Computed values

Task: estimate the AM05 result for a S atom occupying a Se lattice site in YScSe₂ (R3̄m) (1 in 14).
Answer: DOS near E_F (about ±0.4 eV) 0.532 states/eV per atom

Q: What does DFT-r2SCAN give for neutral Mg on the Ga site in MgPdGa (P6̄m2) (36-atom cell)?
A: The DOS near E_F (about ±0.4 eV) is 0.300 states/eV per atom.